Simulation summary

We ran HSE on NiTaRb2S4 in #70 and found that its calculated smallest direct gap is 2.56 eV and its calculated E_g (with SOC) is 2.55 eV.
When NaH5P2O6 in #9 is calculated with r²SCAN, the main component V_zz of the EFG tensor at Na is 0.31 ×10²¹ V/m², the asymmetry parameter of the electric field gradient at Na is 0.02, the Na quadrupolar coupling constant C_Q (absolute value) is 0.790 MHz and the highest Na NQR frequency is 0.395 MHz.
We ran HSE on MnScPaO6 in P312 and found that its calculated VBM–CBM gap is 3.6 eV.
When AuGe5Te4 in #8 is calculated with r2SCAN+rVV10, the density of states at the Fermi level is 0.23 per eV per atom.
We ran r²SCAN on Au2RhZr in #119 and found that its wavelength of the dip in R(λ) is 420 nm and its reflectance at the dip is 49 %.
We ran r²SCAN on AuFeSrP in #129 and found that its 4d-projected local density of states at the Fermi level per eV per strontium atom is 0.31, its 3d-projected local density of states at the Fermi level per eV per iron atom is 0.52, its 5d-projected local density of states at the Fermi level per eV per gold atom is 0.042 and its 3p-projected local density of states at the Fermi level per eV per phosphorus atom is 0.080.
When HfPd2F8 in #12 is calculated with r²SCAN, the elastic tensor component C44 is 15.0 GPa, the elastic tensor component C55 is 9.7 GPa, the elastic tensor component C66 is 11.4 GPa, the elastic tensor component C15 is -22.0 GPa, the elastic tensor component C25 is -0.8 GPa and the elastic tensor component C35 is -16.0 GPa.
When YLa5S6 in #12 is calculated with r²SCAN, the elastic tensor component C11 is 140 GPa, the elastic tensor component C12 is 48.2 GPa, the elastic tensor component C13 is 70.1 GPa, the elastic tensor component C22 is 141 GPa, the elastic tensor component C23 is 70.1 GPa and the elastic tensor component C33 is 118 GPa.
We ran r2SCAN+U on AlMnBiO5 in #55 and found that its formation energy is -2.2 eV/atom.
When Nb7Se12 in #12 is calculated with r2SCAN+rVV10, the elastic tensor component C44 is 12.4 GPa, the elastic tensor component C55 is 12.1 GPa, the elastic tensor component C66 is 59.2 GPa, the elastic tensor component C15 is 0.2 GPa, the elastic tensor component C25 is -0.5 GPa and the elastic tensor component C35 is 0.6 GPa.
When KCdO3C3N3 in #62 is calculated with r²SCAN, the electron effective mass along the b axis is 0.69 m₀, the electron mass parallel to the a-axis is 0.83 m₀ and the electron effective mass along c is 0.89 m₀.
When NO2IrF6 in #65 is calculated with r2SCAN+rVV10, the electron effective mass along the b axis is 14 m₀.
When Al3Pt4Mg2 in #64 is calculated with r²SCAN, the ħω_p (intraband, unscreened) is 4.31 eV, the smallest principal value of unscreened ħω_p is 3.82 eV, the lowest plasmon excitation energy is 17.71 eV, the −ε_1/ε_2 at 633 nm is 0.79, the total solar absorptance of an opaque surface is 32 % and the fraction of daylight transmitted by a 10-nm-thick film is 31 %.
We ran r²SCAN on TaZrC in #59 and found that its Ta quadrupolar coupling constant C_Q (absolute value) is 2173 MHz, its highest Ta NQR frequency is 466 MHz, its main component V_zz of the EFG tensor at C is -0.43 ×10²¹ V/m² and its asymmetry parameter of the electric field gradient at C is 0.71.
We ran r2SCAN+rVV10 on BiCeOS2 in #129 and found that its ρ is 6.57 g/cc.
We ran r²SCAN on Cu2Ni4Ca3 in #12 and found that its hyperbolic window width is 0.00 eV and its average imaginary part of the interband relative permittivity (800–2500 nm) is 32.